clean W(110) surface, reaction Mo(NtBu)2(NMe2)2 → Mo(NtBu)(NMe2)2* + NtBu* (Mo(NtBu)2(NMe2)2 = bis(tert-butylimido)bis(dimethylamido)molybdenum) at a full inhibitor layer of aniline (bound by aniline → C6H6N* + ½ H2; 2.0 per nm²), surface cell area 1.48 nm², p = 10 Pa; transition-state theory on rev-vdW-DF2//r2SCAN+rVV10 (remark: not checked against measurements; an unconfirmed saddle; with estimated vibrations); log10 of net reaction events per site per second at 150 °C, disregarding competing reactions: -25.8; log10 of net reaction events per site per second at 250 °C, disregarding competing reactions: -22.1; log10 of net reaction events per site per second at 350 °C, disregarding competing reactions: -19.6
amorphous Si3N4 with 4.3 NH2 and 4.3 NH per nm², reaction C6H4N3* + H2 → benzotriazole + H* at a full inhibitor layer of benzotriazole (bound by benzotriazole + NH2* → C6H4N3* + NH3; 3.4 per nm²), 1.16 nm² cell, gas at 10 Pa; transition-state theory on rev-vdW-DF2//r2SCAN+rVV10 (remark: r2SCAN+rVV10 missed its lab check on layers' densities and losses; its edge-sharing tetrahedra may be unusually reactive; one patch of a glass that a learned potential made; the loss may only thin the layer; the slab has a lower form); log10 of net reaction events per site per second at 150 °C, disregarding competing reactions: -24.6; log10 of net reaction events per site per second at 250 °C, disregarding competing reactions: -19.5; log10 of net reaction events per site per second at 350 °C, disregarding competing reactions: -16.0; log10 of net reaction events per site per second at 450 °C, disregarding competing reactions: -13.5
a-Al$_2$O$_3$ (7.2 OH/nm²), reaction Mo(MeCp)(CO)2(NO) → Mo(MeCp)(CO)(NO)* + CO (Mo(MeCp)(CO)2(NO) = dicarbonyl(methylcyclopentadienyl)(nitrosyl)molybdenum) at a full inhibitor layer of acetic acid (bound by AcOH + OH* → C2H3O2* + H2O; 5.4 per nm²), less one molecule per cell,, surface cell area 1.11 nm², p = 10 Pa; transition-state theory on ωB97M-V//r2SCAN+rVV10 (remark: not checked against measurements; one patch of a glass that a learned potential made; the reference layer relaxed to a lower form; the slab has a lower form; with estimated vibrations); log10 of net reaction events per site per second at 150 °C, disregarding competing reactions: -24.6; log10 of net reaction events per site per second at 250 °C, disregarding competing reactions: -20.5; log10 of net reaction events per site per second at 350 °C, disregarding competing reactions: -17.6
a-SiO$_2$ (4.1 OH/nm²), reaction PhCOOH → C7H5O2* + H* (by O-H scission, opening one of the surface's Si-O bonds; PhCOOH = benzoic acid), surface cell area 1.45 nm², p = 10 Pa; transition-state theory on HSE06-D3(BJ)//r2SCAN+rVV10 (remark: r2SCAN+rVV10 missed its lab check on sticking probabilities; one patch of a glass that a learned potential made; the product can fall back, so it assumes a further step that takes 1 s; the slab has a lower form; with estimated vibrations); log10 of net reaction events per site per second at 150 °C, disregarding competing reactions: -9.7; log10 of net reaction events per site per second at 250 °C, disregarding competing reactions: -8.7; log10 of net reaction events per site per second at 350 °C, disregarding competing reactions: -9.4; log10 of net reaction events per site per second at 450 °C, disregarding competing reactions: -10.0
bare Ru(0001), reaction HfCp(NMe2)3 → Hf(C5H5)(NMe2)2* + NMe2* (HfCp(NMe2)3 = (cyclopentadienyl)tris(dimethylamido)hafnium) at a full inhibitor layer of C6H6 (bound by C6H6 → C6H6*; 2.5 per nm²), 1.57 nm² cell, gas at 10 Pa; transition-state theory on rev-vdW-DF2//r2SCAN+rVV10 (remark: not checked against measurements; includes a rearrangement of the surface; the inhibitors move aside, over an unknown barrier; the product can fall back, so it assumes a further step that takes 1 s; with estimated vibrations); log10 of net reaction events per site per second at 150 °C, disregarding competing reactions: -39.5; log10 of net reaction events per site per second at 250 °C, disregarding competing reactions: -35.9; log10 of net reaction events per site per second at 350 °C, disregarding competing reactions: -33.4
bare TiN(100), reaction RuCp2 → C10H9Ru* + H* (by C-H scission, on the surface's metal atoms; RuCp2 = bis(cyclopentadienyl)ruthenium) at a full inhibitor layer of butanethiol (bound by BuSH → C4H9S* + ½ H2; 5.6 per nm²), less one molecule per cell,, 1.78 nm² cell, gas at 10 Pa; transition-state theory on optB88-vdW//r2SCAN+rVV10 (remark: not checked against measurements; from a constrained structure, not a true saddle; the final products' energy is unknown; the reference layer relaxed to a lower form; with estimated vibrations); log10 of net reaction events per site per second at 150 °C, disregarding competing reactions: -41.6; log10 of net reaction events per site per second at 250 °C, disregarding competing reactions: -33.6; log10 of net reaction events per site per second at 350 °C, disregarding competing reactions: -28.1
a-HfO$_2$ (6.7 OH/nm²), reaction O-H* + Hf(MeCp)2Me(OMe) → O-Hf(MeCp)2Me* + MeOH (Hf(MeCp)2Me(OMe) = methoxo(methyl)bis(methylcyclopentadienyl)hafnium) at a full inhibitor layer of acetic acid (bound by AcOH + OH* → C2H3O2* + H2O; 6.7 per nm²), less one molecule per cell,, surface cell area 1.19 nm², p = 10 Pa; transition-state theory on r2SCAN+rVV10 (remark: not checked against measurements; a surface atom is drawn up, over an unknown barrier; an unconfirmed saddle; one patch of a glass that a learned potential made; other bonds change too; with estimated vibrations); log10 of net reaction events per site per second at 150 °C, disregarding competing reactions: -12.4; log10 of net reaction events per site per second at 250 °C, disregarding competing reactions: -10.8; log10 of net reaction events per site per second at 350 °C, disregarding competing reactions: -9.7
clean Cu(100) surface, reaction aniline → NHPh* + H* (by N-H scission), surface cell area 1.01 nm², p = 10 Pa; transition-state theory on optB88-vdW//r2SCAN+rVV10 (remark: r2SCAN+rVV10 missed its lab check on sticking probabilities; assumes that the H is carried off); log10 of net reaction events per site per second at 150 °C, disregarding competing reactions: -2.2; log10 of net reaction events per site per second at 250 °C, disregarding competing reactions: -1.9; log10 of net reaction events per site per second at 350 °C, disregarding competing reactions: -1.7; log10 of net reaction events per site per second at 450 °C, disregarding competing reactions: -1.5